DFT results

1. Pd in place of one Si atom 4.9 Å below the Ni/Si-terminated NiSi(111) surface, axes b < a < c: RPBE on rescaled rev-vdW-DF2 geometries (remark: the same calculation in rev-vdW-DF2 missed its lab check on pure metals) formation energy of substitutional Pd on the Si site (referenced to the elemental solids) 1.20 eV
2. isolated system of one neutral magnesium atom and one neutral yttrium atom, for the lowest-energy unrestricted determinant found: scalar-relativistic LDA (remark: unlike r2SCAN's) N$_{α}$ − N$_{β}$ at R = 1 Å 1, N$_{α}$ − N$_{β}$ at R = 1.5 Å 1, N$_{α}$ − N$_{β}$ at R = 1.6 Å 1, N$_{α}$ − N$_{β}$ at R = 1.8 Å 3, N$_{α}$ − N$_{β}$ at R = 2 Å 3, N$_{α}$ − N$_{β}$ at R = 2.2 Å 3
3. glassy Ga$_{2}$O$_{3}$, Ga atom (with a share of the trapped electrons; neighbours O at 1.91, 2.03, 2.05 and 2.11 Å; nearest metal Ga at 2.41 Å; 4.09 Å from the defect) at interstitial H (charge -1; as a hydroxyl; nearest metals Ga at 2.5 Å, Ga at 2.6 Å, Ga at 2.6 Å, Ga at 2.7 Å and Ga at 3.0 Å): DFT (r2SCAN) (remark: not checked against measurements; a learned potential made the glass; metals trap two of the electrons, and in HSE06 such forms are almost never as stable as charge +1; without the cell's charged background, about 0.2 eV higher per unit of positive charge; with the core hole its sign may differ) initial-state ΔBE(Ga 1s) vs. the Ga mean in the defect-free film -0.04 eV, Ga 1s BE shift (initial state only, same atom, defective minus pristine) -0.58 eV
4. interstitial H in amorphous In-Ga-Zn oxide (In:Ga:Zn = 1:3:2), 168-atom sample no. 4: DD-PBE0 (remark: a learned potential made the glass; not checked against measurements) position of the (+1/-1) defect level below the bottom of the conduction band (energetically most favourable site for each charge, hydride centres only at -1) -0.13 eV, energy separation E$_{C}$ − E$_{T}$ for the +1/-1 transition between the lowest-energy sites of the two charge states 0.23 eV
5. a free-standing (101) film of 5 cation layers cut from tetragonal (P42/nmc) HfO2, indexed on a 3.6 × 3.6 × 5.2 Å cell, with 6 H2O taken up on each face per 45 Å² cell: PBEsol on r2SCAN+rVV10 geometries (remark: not checked against measurements) energy with respect to the bulk monoclinic (P21/c) phase and isolated H$_{2}$O at 0 K -121.6 meV per cation, total energy of the corresponding bulk phase relative to the bulk m-phase (P21/c) 134.8 meV per cation
6. the gas-phase ion-pair formation e⁻ + NH2I → NHI⁺ + H⁻ + e⁻: CCSD(T)//ωB97X-D3(BJ) (remark: not checked against measurements; a ground state's spin is unsure) reaction threshold energy from thermochemistry at 0 K 12.85 eV
7. Si-rich a-SiN:H with 13 at.% H (Si$_{52}$N$_{56}$H$_{16}$ model), reaction Si-Si + HF → Si-F + H-Si of one molecule with one Si-Si bond, at one 2.6 Å bond picked for a low transition state, with the attacked Si bonded to 2 N and 2 Si, and the leaving Si to 1 N and 3 Si at angles of 109°, 112° and 126° to the bond, in the product: r2SCAN+rVV10 (remark: the glass is a bond-switching model) distance of the leaving Si from the Si under attack 3.28 angstrom, distance of the molecule's fluorine atom from the attacked silicon atom 1.65 angstrom, distance of the transferred hydrogen atom from the molecule's fluorine atom 2.07 angstrom, Si···H distance (leaving atom to transferred atom) 1.49 angstrom
8. the reaction MoO2I* → MoO2* + I* on Si-terminated hexagonal MoSi2(10-11): harmonic transition-state theory on r2SCAN+rVV10//rev-vdW-DF2 (remark: the same calculation in rev-vdW-DF2 missed its lab check on barriers; the surface itself rearranges; the barrier may be too low, as DFT didn't follow the whole path) log10 of the reverse rate constant in s⁻¹ at 300 °C, per site at unit coverages 5.2